ordered Zr0.25Ti0.75S2 (space group R-3m, rhombohedral) by r²SCAN+D3(BJ) => hole mass (harmonic mean over directions) 0.263 m_e, shear modulus (Hill average) 20.64 GPa, Young's modulus (Hill average) 52.91 GPa, elastic constant C11 149.0 GPa, elastic constant C12 30.23 GPa
1T-platinum disulfide, +1% biaxial strain parallel to (10-10) by rVV10 (remark: doubtful) => hole mass (harmonic mean over directions) 0.749 m_e
Ga2SnGeO7 (space group Cm, monoclinic) by DFT-PBEsol (remark: doubtful) => hole mass (harmonic mean over directions) 3.184 m_e
C10H6Tl2F4N4 (space group C2/m, monoclinic), at a pressure of 1 GPa by r²SCAN+D3(BJ) (remark: doubtful) => hole mass (harmonic mean over directions) 2.279 m_e
Li2O (space group Pnma), -3% biaxial strain in the (100) plane by DFT-PBEsol (remark: doubtful) => hole mass (harmonic mean over directions) 1.437 m_e
C2N2S3 (space group Pnma, orthorhombic), at a pressure of 6 GPa by rVV10 => hole mass (harmonic mean over directions) 1.783 m_e
AlGaNb2O8 (space group Cm, monoclinic), uniaxial strain ∥ [001]: +1% by DFT-PBEsol (remark: doubtful) => hole mass (harmonic mean over directions) 2.633 m_e
K2LiGaF6 (space group Fm-3m, cubic), at a pressure of 10 GPa by vdW-DF3-opt2 (remark: doubtful) => hole mass (harmonic mean over directions) 2.209 m_e